First-principles data

formula & symmetry & system & functional & remark & result \\
\hline
FeHfB$_{4}$ & Cmmm & neutral C in an interstitial position (C$_{\mathrm{i}}$), 24-atom cell, from the pure elements & optB86b-vdW & doubtful: it includes the strain energy of another functional's geometry & formation energy E$_{f}$ 4.83 eV \\
Zr$_{5}$Te$_{4}$ & I4/m & Bi at the Zr position (Bi$_{\mathrm{Zr}}$) (12-fold site), 1 in 15 & DFT (PBEsol) & - & substitution energy E$_{sub}$ 0.97 eV \\
Sb$_{2}$Se$_{2}$Te & R3m & Zr at the Sb position (Zr$_{\mathrm{Sb}}$) (next to 6 Se), 1 in 14 & r²SCAN+rVV10 & - & cell length a 4.144 angstrom; lattice parameter c 29.20 angstrom; average of the 6 shortest interatomic distances from the doping site 2.730 angstrom; relative change in volume per atom 0.022 % \\
CuSbTe & P2$_{1}$3 & - & r2SCAN meta-GGA & - & cell length a 6.549 angstrom \\
ZrTaSnSe6 & Cm & sheet, 2 layers & vdW-DF-C09 & doubtful & vacuum work function 5.51 eV \\
2H β-GaSe & - & Bi at the Se position (Bi$_{\mathrm{Se}}$), 1 in 16 & r²SCAN+D3(BJ) & - & theoretical energy gap between occupied and unoccupied states 0.000 eV \\
ordered Sn$_{0.25}$Ge$_{0.75}$(11-20) surface & R-3 & 10.3 Å film & HSE06 hybrid DFT & - & vacuum work function 4.65 eV \\
NiWSi(0 0 1) surface & Pnma & 6.9 Å film & r2SCAN meta-GGA & - & ⟨d$_{NN}$⟩ 2.338 angstrom; extent of the slab's atomic coordinates along the surface normal 5.787 angstrom; minimum atomic pair distance r$_{min}$ 2.241 angstrom \\